Computed values

formula	symmetry	theory	electronic density of states near the Fermi level (within about 0.2 eV) [states/eV per atom]	Fermi velocity averaged over the Fermi surface [10⁵ m/s]
NiCuZnAl	P4mm, tetragonal	DFT (LDA)	0.337	8.146